[r2SCAN on HSE06 geometries] β-Si3N4, arsenic replacing silicon, charge -2, spin 1/2, about C1 symmetry, nucleus: N with 3 Si at 1.72 to 1.75 Å, 3.06 Å from the atom with the most spin (remark: this charge is never the stable one; in a test radical the isotropic part was over 25% off the all-electron value): ¹⁴N isotropic hyperfine coupling constant = 7.06 MHz, nitrogen-14 anisotropic hyperfine parameter (A∥ − a)/2 = 2.03 MHz